Relaxed structures from a DFT study of interstitial O near the interface of amorphous HfO2 on amorphous Al2O3

They can include metastable forms and reference structures, such as a clean host or a free molecule. Learned potentials proposed many of the starting structures, and made any amorphous part.

A periodic cell (Al104Hf80O317, charge -2), relaxed in HSE06:
501
Lattice="11 11 0 -11 11 0 0 0 23.3476" pbc="T T T"
Al 3.308 7.175 0.003
Al 3.314 18.153 0.012
O 0.761 4.529 0.133
Hf 0.051 6.561 0.244
O 0.761 15.519 0.164
Hf 1.186 9.494 0.335
Hf 0.035 17.551 0.258
Hf 1.206 20.503 0.298
Hf -6.3 13.296 0.415
O -1.322 3.083 0.496
O 3.762 5.467 0.509
O -8.584 11.183 0.484
Hf 4.698 13.303 0.451
O -1.316 14.067 0.511
O 3.757 16.443 0.521
O -3.853 7.289 0.621
O 7.093 7.257 0.63
O 2.416 11.161 0.555
Hf -2.827 12.833 0.792
Hf 8.177 12.842 0.812
Hf -6.479 9.988 0.955
Hf 4.481 10.002 0.973
Hf 8.03 8.949 1.069
Hf -2.923 8.969 1.085
O 1.757 7.609 1.15
O -0.948 8.23 1.162
O 1.735 18.614 1.15
O -1.012 19.181 1.154
O -6.579 7.804 1.327
O 4.404 7.833 1.331
O -2.414 10.988 1.49
O 8.575 10.98 1.477
O 0.986 1.944 1.642
O -3.539 4.983 1.556
O -3.546 15.983 1.582
O 0.999 12.938 1.694
Hf 5.335 5.819 1.84
O -4.695 9.828 1.806
O 6.287 9.839 1.794
Hf -5.661 5.805 1.866
O -5.951 14.745 1.926
O -0.831 5.62 1.995
O -6.611 12.123 1.971
O 4.385 12.149 2.016
O 5.052 14.751 1.98
O -0.833 16.61 2.01
Hf 0.057 3.765 2.124
Hf 0.068 14.765 2.162
O 0.82 20.887 2.287
O 0.867 9.854 2.352
O -7.623 9.899 2.586
O -3.974 12.75 2.58
O 7.032 12.755 2.605
O 3.423 9.925 2.676
Hf -8.691 11.696 2.697
Hf 2.337 11.716 2.779
O 1.631 4.428 3.006
Hf 2.866 18.956 3.045
Hf 2.858 7.995 3.077
O 1.607 15.419 3.091
Hf -0.382 19.39 3.132
Hf -0.385 8.387 3.174
O -2.587 9.028 3.177
O 8.396 9.038 3.157
Hf -2.581 5.245 3.283
O 3.875 6.279 3.326
Hf -2.577 16.259 3.318
O 3.865 17.234 3.31
Hf -3.66 10.891 3.391
Hf 7.341 10.889 3.374
O -1.471 3.458 3.496
O -4.398 6.439 3.482
O -1.486 14.47 3.522
O -4.429 17.448 3.487
Hf -5.745 13.598 3.625
O 1.119 7.213 3.669
Hf 5.273 13.607 3.68
O 1.114 18.235 3.673
O -7.576 12.805 4.06
O 3.452 12.831 4.144
O -1.623 6.935 4.182
O -1.614 17.968 4.15
O -3.903 3.962 4.333
O -3.953 14.961 4.316
O -9.806 11.821 4.375
O -2.062 11.561 4.466
O 8.927 11.563 4.475
O 1.245 11.822 4.474
O -6.521 15.215 4.541
Hf 2.57 5.108 4.578
Hf -3.574 7.892 4.74
Hf 7.436 7.933 4.725
O 6.342 9.732 4.746
O 4.517 15.204 4.651
Hf 2.616 16.102 4.654
O -4.652 9.709 4.755
O -7.816 8.499 4.914
O 3.178 8.45 4.993
O -0.291 9.171 5.001
Hf -2.651 13.498 5.033
Hf 8.363 13.507 5.048
O -0.302 20.159 4.974
O -4.578 12.504 5.073
O 6.439 12.55 5.143
O 1.815 3.468 5.492
Hf -0.287 11.129 5.512
Hf 10.717 11.097 5.468
Hf -5.274 16.536 5.528
O 1.886 14.46 5.583
Hf -5.312 5.505 5.735
O -3.266 17.033 5.71
O -3.304 6.031 5.837
O -5.283 7.536 5.848
O 5.698 7.54 5.819
O 1.318 6.054 6.011
Hf -6.417 9.215 6.03
O -6.885 11.189 6.004
O 4.181 11.221 5.998
Hf -8.439 12.565 5.99
O 1.278 17.009 6.037
O -0.973 5.055 6.128
Hf -0.541 7.135 6.087
Hf 4.592 9.242 6.06
Hf 2.616 12.571 6.131
O -0.993 16.049 6.11
Hf -0.514 18.142 6.06
O -0.731 2.073 6.183
O -2.455 8.54 6.247
O 8.526 8.574 6.236
O -0.802 13.068 6.216
O 3.769 16.863 6.466
O 3.816 5.614 6.582
O -6.797 13.716 6.747
O -9.631 10.976 6.759
O -2.916 3.136 6.92
O 1.331 10.993 6.862
O -2.961 14.168 6.868
Hf 0.601 4.045 6.983
O 4.31 13.783 7.036
Hf 0.574 15.054 6.998
Hf -5.469 12.188 7.172
Hf 5.58 12.188 7.245
O 0.825 8.182 7.324
O 0.871 19.183 7.286
O -1.213 10.619 7.399
O 9.859 10.623 7.401
O -4.762 15.982 7.426
Hf -2.601 5.06 7.518
O -3.415 11.797 7.517
Hf -2.633 16.093 7.471
O -4.778 4.914 7.598
Hf -3.151 9.799 7.563
Hf 7.884 9.824 7.585
O 7.665 11.808 7.556
Hf 2.471 6.939 7.652
O -5.194 10.043 7.662
O 5.838 10.072 7.702
Hf 2.457 17.907 7.669
O 1.628 2.367 7.787
O 1.555 13.382 7.812
O -1.418 17.881 7.835
O -1.424 6.848 7.882
O -7.337 8.619 7.851
O 3.672 8.636 7.867
Hf -1.609 1.764 8.094
Hf -1.77 12.829 8.147
Hf -6.449 15.152 8.18
O 1.618 5.161 8.298
Hf 0.644 20.936 8.336
O -0.94 3.773 8.423
Hf 0.501 9.902 8.351
O -0.983 14.779 8.424
O 1.564 16.174 8.363
O 3.736 11.65 8.456
O -7.117 11.702 8.587
O -5.259 13.555 8.72
Hf 4.817 14.933 8.721
O 5.828 13.229 9.051
O 0.026 0.781 9.335
O 4.058 5.956 9.261
O -2.718 9.133 9.325
O 8.339 9.22 9.358
Hf -6.68 9.858 9.425
O -0.189 11.808 9.408
O 4.102 16.83 9.384
Hf 4.255 9.93 9.486
Hf 2.143 12.521 9.543
O -2.718 16.537 9.503
O 3.215 3.508 9.625
O -2.659 5.411 9.566
Hf -8.684 12.634 9.575
O 1.858 7.175 9.737
O -8.852 10.276 9.711
O 1.998 10.251 9.705
O -2.729 13.48 9.787
O 3.105 14.392 9.805
O 2.007 18.197 9.83
Hf -1.636 18.335 9.848
Hf -1.647 7.264 9.882
O -0.08 19.744 9.88
O -2.097 2.133 9.998
O 5.806 8.454 10.043
O -0.186 8.77 9.981
O -5.216 8.412 10.071
Hf 2.183 5.2 10.257
O -5.068 10.971 10.341
Hf 2.115 16.175 10.308
Hf -1.405 3.99 10.55
O 5.856 10.939 10.496
Hf -1.586 15.043 10.492
O 0.786 3.793 10.57
Hf -5.232 13.069 10.688
O 0.597 14.921 10.658
Hf -6.372 7.008 10.926
Hf 4.721 7.003 10.865
O 5.567 14.933 10.867
O -0.526 6.019 11.024
O 3.591 12.035 10.977
O -5.41 15.045 10.982
O -0.572 17.141 11.028
O 3.553 8.704 11.057
Hf -3.75 9.609 11.081
Hf 7.27 9.619 11.107
Hf 5.438 12.845 11.1
Hf 1.501 8.631 11.224
O -7.414 8.785 11.154
O -7.13 12.517 11.154
Hf -0.693 0.763 11.273
Hf 1.493 19.759 11.252
Hf -0.553 11.478 11.444
O 1.407 1.442 11.517
O -2.649 7.846 11.507
O 1.265 12.531 11.512
O -2.636 18.891 11.512
O -2.548 11.146 11.713
O 8.409 11.161 11.779
O -1.095 13.489 11.835
O 3.228 5.952 11.909
O 3.167 16.944 12.007
O -0.775 2.606 12.1
O -2.693 4.398 12.093
Al -4.431 4.615 12.107
O -4.799 6.382 12.07
O 6.216 6.472 12.123
O -2.691 15.544 12.132
O 0.127 21.092 12.135
Al 0.927 3.119 12.221
Al 0.568 14.143 12.248
Al -4.436 15.72 12.204
O 0.316 9.925 12.333
Al 2.782 12.374 12.62
O -4.302 13.095 12.563
O 6.818 13.129 12.579
Al -8.087 12.227 12.658
Al -0.247 6.186 12.779
O 1.16 7.297 12.772
Al -0.333 17.298 12.779
O 1.115 18.396 12.818
Al -3.479 7.281 13.006
O -4.145 9.056 13.021
O 6.831 9.103 13.035
Al -3.478 18.364 13.028
O 0.655 4.693 13.11
Al -2.592 12.473 13.139
O 4.444 12.852 13.069
O 0.278 15.705 13.214
O 2.305 2.871 13.349
O -8.755 10.579 13.287
O 2.472 10.795 13.3
Al 8.258 12.295 13.307
O 1.944 13.917 13.375
O -1.905 6.284 13.561
Al 2.786 6.539 13.587
O -6.555 11.65 13.563
O -0.826 11.852 13.566
Al 2.762 17.645 13.631
O 9.913 11.697 13.732
O -1.947 17.451 13.66
O -4.412 4.445 13.909
O 3.656 8.084 13.879
Al -10.544 10.682 13.912
Al -2.591 4.508 14.03
O -7.402 8.22 13.98
O -4.323 15.511 13.966
Al -2.525 15.566 14.036
Al -5.151 12.562 14.063
Al 5.813 12.881 14.106
Al 0.566 10.53 14.166
O -2.289 2.777 14.336
Al -7.301 10.083 14.252
O -2.154 13.845 14.253
O 4.421 5.754 14.421
O -3.761 11.5 14.402
Al 3.195 9.752 14.532
O 6.957 11.526 14.465
O 4.407 16.869 14.487
Al -4.105 9.778 14.649
Al 1.562 4.068 14.685
O -4.191 7.206 14.743
Al 6.771 9.761 14.682
Al 1.458 15.1 14.699
O 6.776 7.261 14.761
O 0.913 1.21 14.962
Al -0.712 2.105 14.964
Al 4.939 7.447 14.977
Al -6.039 7.543 14.996
Al -0.653 13.055 15.021
O 1.946 16.849 15.038
O 2.004 5.81 15.058
O 1.598 9.291 15.128
O -0.735 9.711 15.084
O 0.913 12.086 15.216
Al -5.595 15.524 15.151
Al 5.411 15.636 15.21
O -0.111 20.622 15.22
O -5.763 9.528 15.265
O -0.111 3.802 15.382
O 5.16 9.402 15.361
O -5.665 13.697 15.388
O 5.335 13.815 15.546
O -0.093 14.742 15.544
O 8.215 9.219 15.602
O 3.569 11.199 15.647
O -2.514 5.191 15.813
O -7.773 10.907 15.771
O -2.497 16.168 15.848
Al -2.722 7.338 15.918
O -3.001 9.157 15.853
Al -2.758 18.321 15.869
O 2.499 3.211 15.98
Al -8.72 12.381 16.033
Al 2.386 12.452 16.028
O 2.512 14.288 15.966
O -0.916 7.134 16.118
Al 0.275 8.624 16.2
O -1.464 12.197 16.297
O -0.997 18.085 16.253
Al -0.695 5.246 16.422
Al -1.744 10.374 16.401
Al 9.342 10.418 16.367
O 9.696 12.209 16.363
Al -0.707 16.184 16.503
Al 0.091 19.451 16.512
O 4.309 7.222 16.632
O -6.637 7.345 16.656
Al 2.329 6.267 16.814
Al 2.336 17.27 16.787
O -5.14 15.853 16.881
O 5.906 15.959 16.927
Al -6.592 10.314 17.011
Al 4.464 10.38 16.988
O 1.673 18.931 17.142
O 1.618 7.839 17.245
Al -5.429 13.36 17.184
O 0.796 5.441 17.338
Al 5.617 13.374 17.275
Al -3.308 4.773 17.387
O -3.709 13.873 17.419
Al -3.368 15.699 17.35
O 0.802 16.524 17.371
O -3.565 7.069 17.514
O -0.486 9.77 17.542
O -5.572 11.679 17.493
O 7.332 13.909 17.453
O -3.634 18.15 17.458
O 8.069 11.006 17.637
O 5.509 11.685 17.634
Al -2.453 12.665 17.608
Al 8.581 12.682 17.602
O -0.624 20.687 17.635
O -8.469 12.569 17.748
O 2.647 12.623 17.744
Al 2.556 3.409 17.778
Al -5.315 7.593 17.787
Al 5.605 7.599 17.759
O -2.913 10.989 17.751
Al 2.613 14.445 17.769
O 3.214 5.159 17.936
O 3.257 16.211 17.908
O -1.379 4.479 17.979
O -5.464 9.299 18.005
O 5.509 9.301 18.002
O -1.315 15.446 18.035
O 2.971 10.117 18.076
O -8.013 10.085 18.179
O -6.551 14.147 18.414
O 4.485 14.2 18.448
Al 4.921 4.967 18.452
Al 4.962 16.003 18.488
Al 2.13 8.7 18.648
Al 6.774 10.377 18.637
Al -4.189 10.307 18.688
Al 2.15 19.67 18.678
O 1.189 3.529 18.956
Al 0.204 5.041 19.013
O 1.257 14.55 18.965
Al 0.232 16.016 19.037
O 5.336 6.579 19.147
O -3.351 16.162 19.082
O -1.798 2.08 19.176
O -3.36 5.147 19.158
O -5.628 6.612 19.192
Al -0.257 10.405 19.166
Al -8.289 11.517 19.235
Al 2.735 11.533 19.198
O -1.808 13.099 19.159
Al -0.29 21.375 19.234
Al -2.984 7.004 19.327
Al -3.011 18.052 19.258
O -3.422 8.877 19.506
O 7.576 8.939 19.459
O -10.118 11.631 19.535
O 0.909 11.672 19.492
Al -2.152 3.869 19.612
O -1.287 6.992 19.59
Al -2.141 14.885 19.612
O -1.315 18.029 19.568
O 0.735 9.054 19.705
O 0.725 20.008 19.682
O -7.921 7.92 19.941
O 3.075 7.953 19.92
O 1.118 6.276 19.959
O 1.109 17.278 19.973
O -4.274 11.439 20.14
O 6.733 11.454 20.149
Al 1.015 2.295 20.192
Al 1.058 13.303 20.204
O -8.23 12.988 20.295
O 2.801 12.983 20.305
O -5.631 15.448 20.264
O 5.361 15.471 20.303
O -1.491 10.8 20.365
O 9.478 10.786 20.4
Al -7.013 14.223 20.377
Al 3.999 14.23 20.397
Al 0.046 7.616 20.453
O -7.19 10.644 20.522
O 3.818 10.648 20.476
Al -2.695 12.293 20.521
Al 8.297 12.294 20.546
Al 0.016 18.595 20.47
O -0.702 4.26 20.557
O -0.685 15.251 20.577
Al 2.701 6.336 20.751
Al 2.692 17.319 20.781
O -3.137 14.062 20.863
O 7.867 14.055 20.885
Al -5.254 6.118 21
Al 5.736 6.118 20.958
O -3.758 18.05 20.983
O 2.998 4.553 21.103
O -3.724 7.019 21.066
Al -7.001 8.891 21.138
Al 3.989 8.907 21.124
O 2.982 15.541 21.121
Al -3.749 8.762 21.221
Al 7.232 8.793 21.165
Al -5.704 11.323 21.261
Al 5.287 11.331 21.261
O -5.926 13.267 21.424
O 5.087 13.275 21.438
O -5.338 9.387 21.587
O 5.652 9.41 21.578
Al -4.598 14.51 21.629
O -6.674 6.974 21.719
O 4.327 6.985 21.696
Al 6.408 14.508 21.656
O 0.488 2.422 21.896
O 0.516 13.417 21.913
Al -1.419 10.639 22.103
Al 9.546 10.63 22.14
O 0.103 8.125 22.189
O 0.097 19.119 22.191
Al -0.614 3.889 22.342
O -2.478 12.026 22.298
O 8.503 12.024 22.323
O -4.599 5.114 22.422
O 1.947 6.363 22.408
O -2.593 9.346 22.434
O 8.373 9.328 22.427
Al -0.602 14.867 22.363
O -4.584 16.122 22.383
O 1.939 17.351 22.427
O -1.55 5.56 22.725
O -1.559 16.548 22.735
O -7.868 8.97 22.774
O 3.119 8.987 22.767
Al 2.514 4.587 22.871
O -10.918 10.96 22.876
O 0.092 10.974 22.9
Al 2.507 15.569 22.894
O -5.817 11.409 23.03
O 5.129 11.417 23.037
O -8.166 13.825 23.214
O 2.832 13.81 23.244
Al 1.357 1.575 23.256
Al -3.219 5.772 23.313
Al 1.356 12.556 23.3
O -4.366 13.737 23.283
O 6.63 13.729 23.312
Al -3.227 16.744 23.334
